DFT results

Ga3Al5 intermetallic [No. 65] by PET-OMAD-S (machine-learned potential) -> bulk modulus 70 GPa
ZnTa2O6 (zinc tantalate) [No. 44] by GGA-PBEsol -> transverse speed of sound in a polycrystal 3.163 km/s, elastic Debye temperature 459.8 K
Y4SiGeS2 [No. 119] by r²SCAN -> formation energy -1.7 eV/atom
Cs2Se [Fdd2] by r²SCAN -> lattice constant a 10.77 Å, lattice constant b 19.53 Å, lattice constant c 5.506 Å, density 3.956 g/cm³, mean distance to the nearest neighbour 3.526 Å; vs expt.: Cs2Se (phase not stated): density = 4.39 g/cm³ (pycnometric)
TaIr5 intermetallic [No. 65], +1.5% biaxial strain in the (001) plane by GGA-PBEsol -> lowest optical phonon at the zone centre (negative if imaginary) 107.6 cm⁻¹
Hf2RuN3 (hafnium ruthenium nitride) [No. 139] by GGA-PBEsol -> elastic constant C33 493.0 GPa, elastic constant C44 36.02 GPa, Drude plasma energy (mean over directions) 5.481 eV, Drude plasma energy (in the basal plane) 6.544 eV, Drude plasma energy (along c) 2.115 eV, resistivity times mean free path, ρλ (mean over directions) 12.42 10⁻¹⁶ Ω m²
Y4Si3GeO14 [No. 6] by GGA-PBEsol (remark: doubtful) -> hole mass (harmonic mean over directions) 4.283 m_e
SnSi5 (tin silicide) [No. 119] by GGA-PBEsol -> lowest optical phonon at the zone centre (negative if imaginary) 79.67 cm⁻¹, mean lattice thermal conductivity at 300 K 38.58 W/(m K), lattice thermal conductivity across the c axis at 300 K 44.95 W/(m K), mean lattice thermal conductivity at 300 K with a single isotope of each element 41.65 W/(m K)